Simulation summary

Task: estimate the DFT-r2SCAN result for Mo impurity at the (11$\bar{2}$3) symmetric tilt boundary with [1$\bar{1}$00] tilt axis in hexagonal close-packed Ru (lowest-energy site, one solute atom per 0.83 nm²).
Answer: nearest Ru neighbour distance from the Mo solute 2.65 angstrom, Bader charge on the Mo solute atom 0.83 e and Voronoi polyhedral volume of the Mo solute atom 15.6 Å3